{"formula": "tetragonal Hf2ZrCN2", "sg": "I4mm, #107", "xc": "HSE06", "remark": "doubtful: it includes the strain energy of another functional's geometry", "enthalpy of formation [eV atom⁻¹]": -1.60}